DFT results

| crystal | method | remark | ideal work of separation [J/m2] |
|---|---|---|---|
| monoclinic molybdenum dioxide (010) on top of lithium oxide (111) | r2SCAN+rVV10 | this method failed a lab check: work of separation | 0.538 |